{"formula": "extra carbon atom in an interstitial position near the SiO2/SiC(11-20) boundary (4H polytype)", "case": "0.7 Å into the amorphous SiO2 from interface 2, bonded to 1 C + 1 O at charge +2, bonded to 1 C + 1 O + 1 Si at charge -2", "xc": "TASK", "remark": "one site in one model; a metastable level in HSE06; the same calculation in HSE06 missed its lab check", "transition level above valence band of 4H-SiC (+2/+1) [eV]": 1.33, "transition level above valence band of 4H-SiC (+1/0) [eV]": 0.12}